Crystal  Space group  Functional  Bulk elastic modulus [GPa]
ordered Mg0.5Zn0.5GeP2  #82  DFT (r2SCAN)  78